At the r2SCAN level, V2Ni8As (C2/m) shows a resistivity–mean free path product along the worst axis of 24.3 ×10⁻¹⁶ Ω m². According to r2SCAN, Sc3CrB7 (Cmcm) has a volume of 10.0 Å^3/atom. At the r2SCAN level, BaLa2Rh9 (R-3m) shows a Ba 5p orbital occupancy per atom of 5.9, an EF-referenced center of mass of the occupied Ba 5p partial DOS of -12.72 eV, a La 5d orbital occupancy per atom of 2.2, an EF-referenced center of mass of the occupied La 5d partial DOS of -2.38 eV, a La 4f orbital occupancy per atom of 0.2 and an EF-referenced center of mass of the occupied La 4f partial DOS of -1.60 eV. At the r2SCAN level, CaLa3Ir8 (R3m) shows a resistivity–mean free path product along the worst axis of 22.5 ×10⁻¹⁶ Ω m². At the r2SCAN level, Nb9Te8 (P1) shows a plasma energy of 1.16 eV, an rms band velocity at the Fermi level of 1.56 ×10⁵ m/s, a ρ0λ product of 61.7 ×10⁻¹⁶ Ω m², a lowest plasma frequency ωp of 0.63 eV, a max. plasma freq. of 1.53 eV and a product of resistivity and electron mean free path along the most favourable axis of 36.6 ×10⁻¹⁶ Ω m². According to r2SCAN, Na5PoO6 (C2/m) has a total spin moment M_spin with spin–orbit coupling (SOC) of 1.00 μB per formula unit. At the r2SCAN level, Mg3PtZn (Pmmn) shows a Pt 5d orbital occupancy per atom of 9.5, an EF-referenced center of mass of the occupied Pt 5d partial DOS of -3.54 eV, a Zn 3d orbital occupancy per atom of 10 and an EF-referenced center of mass of the occupied Zn 3d partial DOS of -7.56 eV. At the r2SCAN level, BaAu3In2 (Cmcm) shows a D(EF) with spin-orbit interaction of 0.52 per eV per atom. According to r²SCAN+rVV10, RbPu2Br7 (Cmmm) has a calculated minimum direct band gap of 0.96 eV and a calculated band-gap energy (incl. SOC) of 0.65 eV. According to r2SCAN, Th2Pt3CuAl4 (P-4m2) has a Vzz(Th) of 23.1 ×10²¹ V/m², a η of the EFG at Th of 0.26, a Th quadrupolar coupling constant CQ (absolute value) of 1735 MHz, a maximum thorium nuclear quadrupole resonance (NQR) frequency of 514 MHz, a Vzz(Cu) of -1.34 ×10²¹ V/m² and a η of the EFG at Cu of 0.00. At the r²SCAN+rVV10 level, C11H14ClNOS (P2_1) shows a N 2p orbital occupancy per atom of 3.4, a normalized first moment of the occupied N 2p projected density of states about the VBM of -3.37 eV, a S 3p orbital occupancy per atom of 2.6, a normalized first moment of the occupied S 3p projected density of states about the VBM of -4.67 eV, a Cl 3p orbital occupancy per atom of 5.1 and a normalized first moment of the occupied Cl 3p projected density of states about the VBM of -3.31 eV. According to r2SCAN, Sc2Cu3Ag (P4mm) has a ⟨V_Bader⟩(Sc) of 10.8 Å^3, a ⟨V_Bader⟩(Cu) of 17.3 Å^3 and a ⟨V_Bader⟩(Ag) of 21.2 Å^3. According to r2SCAN, La2Rh4PtAs3 (P-4m2) has a L* value of 76, a CIE a* of 0.00, a b* of 6 and a C* (CIELAB color) of 6. At the r2SCAN level, MgPd8Sn2 (Immm) shows a Pd 4d orbital occupancy per atom of 9.4, an EF-referenced center of mass of the occupied Pd 4d partial DOS of -2.74 eV, a Sn 5s orbital occupancy per atom of 1.3, an EF-referenced center of mass of the occupied Sn 5s partial DOS of -8.08 eV, a Sn 5p orbital occupancy per atom of 2.5 and an EF-referenced center of mass of the occupied Sn 5p partial DOS of -3.88 eV. At the r2SCAN level, SrMg2In3 (Cmcm) shows a calculated band gap of 0.00 eV. According to r2SCAN, Mg2NbRh5B2 (P4/mbm) has an interband ε2 averaged over 800–2500 nm of 31.